DFT results

* MnFeSe2 [P-4m2], 2D slab, 2L: rev-vdW-DF2 work function 4.58 eV